formula  space group  case  method  result
PtMn intermetallic  No. 123  ruthenium replacing manganese, on 1 of 16 sublattice sites  HSE  spin polarization ratio near the Fermi energy -0.42 %; total magnetic moment per cell 1.72 Bohr magnetons; largest on-site spin moment 4.276 Bohr magnetons
Mg<sub>3</sub>Y<sub>4</sub>Co<sub>2</sub> intermetallic  No. 10  -  r²SCAN  electronic density of states near the Fermi level (within about 0.4 eV) 0.837 states/eV per atom